crystal; functional; remark; rate per path of hopping in the easiest direction (25 °C) [s⁻¹]; rate per path of hopping in the easiest direction (100 °C) [s⁻¹]; rate per path of hopping in the easiest direction (250 °C) [s⁻¹]; rate per path of hopping in the easiest direction (400 °C) [s⁻¹]
isolated Mo adatom on one Pd layer pseudomorphic with W(110); transition-state theory on RPBE with r2SCAN+rVV10's prefactor; "not checked against measurements; functionals disagree on its spin; the added element's arrangement is assumed"; 1.2e+08; 8.6e+08; 7.8e+09; 2.6e+10
isolated Cu adatom on Ta(100); transition-state theory on RPBE with r2SCAN+rVV10's prefactor; the same calculation in r2SCAN+rVV10 missed its lab check on barriers; 2700; 180000; 2.1e+07; 2.9e+08
one Mo atom adsorbed on two Rh monolayers grown pseudomorphically on Ru(0001); transition-state theory on PBEsol; "not checked against measurements; the added element's arrangement is assumed"; 2800; 190000; 2.3e+07; 3.4e+08
isolated Ru adatom on Cu(100) covered with 0.25 ML of I; transition-state theory on RPBE with r2SCAN+rVV10's prefactor; "not checked against measurements; the added element's arrangement is assumed"; 2.0; 590; 380000; 1.4e+07
single Co adatom on fcc Co(100); transition-state theory on r2SCAN+rVV10 with RPBE's prefactor; this method missed its lab check on barriers; 290; 30000; 6.2e+06; 1.2e+08
one Ru atom adsorbed on two Ag monolayers grown pseudomorphically on Mo(110); transition-state theory on RPBE with r2SCAN+rVV10's prefactor; "not checked against measurements; the added element's arrangement is assumed"; 2.4e+07; 2.6e+08; 3.9e+09; 1.7e+10
isolated niobium atom adsorbed on the graphene basal plane; transition-state theory on PBEsol; "the same calculation in r2SCAN+rVV10 missed its lab check on barriers; assumes that the spin changes freely along the path; functionals disagree on its spin; the prefactor is assumed, and may be tenfold off"; 740; 92000; 2.4e+07; 5.7e+08
single Mo atom adsorbed on clean TiN(111) with Ti as the outermost layer; transition-state theory on rev-vdW-DF2; "the same calculation in r2SCAN+rVV10 missed its lab check on barriers; the search for paths was incomplete; a saddle lies slightly off the traced path; the program warned about an electronic state"; 7.9e+08; 4e+09; 2.5e+10; 7.1e+10
single Mo adatom on Cl-terminated Si(111) (one Cl per surface Si atom); transition-state theory on PBEsol with r2SCAN+rVV10's prefactor; "the same calculation in r2SCAN+rVV10 missed its lab check on barriers; it has partly or wholly broken a bond of the surface; assumes that the spin changes freely along the path"; 1.7e-10; 6.3e-06; 1.0; 760
a single W adatom on Ir(100); transition-state theory on RPBE with r2SCAN+rVV10's prefactor; the same calculation in r2SCAN+rVV10 missed its lab check on barriers; 4.5e-15; 1.1e-09; 0.0014; 3.4
a single W adatom on Rh(111); transition-state theory on r2SCAN+rVV10 with PBEsol's prefactor; "this method missed its lab check on barriers; the slab's magnetism may be an artefact"; 42000; 1.6e+06; 9.7e+07; 9.6e+08
a single Au adatom on θ-TaN(0001), with a full layer of NH in the places of the next N; transition-state theory on rev-vdW-DF2; "the same calculation in r2SCAN+rVV10 missed its lab check on barriers; an idealized termination; only a scale, as the barrier is under 3 kT"; 2.8e+11; 3.2e+11; 3.6e+11; 3.9e+11